Calculated properties

CdZnSSe in Pmm2, +0.8% biaxial strain in the (001) plane by PBE → longest S–neighbour distance in the first coordination sphere 2.571 Å, lattice strain Δd/d_0 of the (001) planes -1.002 %